Simulation summary

## monoclinic hafnium oxide, Al at the Hf position neighboring S at the O position, q = 0, S = 1/2, 3-fold coordinated O site with a mean Hf–O distance of 2.08 Å, approximate C1 symmetry
r2SCAN on HSE06 geometries results
remark: this charge is never the stable one
total spin population on the Al atoms: 0.00 electrons
total spin population on the Hf atoms: 0.05 electrons
total spin population on the O atoms: 0.49 electrons
total spin population on the S atoms: 0.46 electrons

## boron nitride [F-43m, cubic], B on the N site, charge +4, atom: N with 5 B at 1.53 to 1.80 Å, 1.6 Å from the defect
r²SCAN results
net Bader charge on N in the ground state: -2.29 e
defect-induced change in the Bader charge on nitrogen: -0.10 e